Sc₂Ru₃RhAl₄ (space group Amm2, #38), (001) surface plane, sites: 2 by RPA, on RPBE's structures → adsorption energy of CO in the RPA -0.11 eV
Y₂Be₂SiO₇ (space group P2₁, #4) by DFT-r2SCAN → bulk modulus 164 GPa
AgAu₂Al₃O₆ (space group C2/m, #12) by DFT-r2SCAN → shear modulus 76 GPa, Young's modulus 200 GPa
Tm₂InTe (space group Cmcm, #63) by DFT-HSE06 (remark: 4f levels left out) → theoretical band gap 0.0 eV
YMgO (space group Cmce, #64) by DFT-HSE06 → theoretical band gap 0.0 eV
TiW₂N₃ (space group P6̄2c, #190) by DFT-r2SCAN → net magnetic moment 0.0 μB/atom
Sc₁₂Hf₁₁WN₂₄ (space group P3̄m1, #164) by DFT-r2SCAN → formation energy -2.0 eV/atom
TaIrSn (space group F-43m) by r2SCAN+rVV10 → net magnetic moment 0.0 μB/atom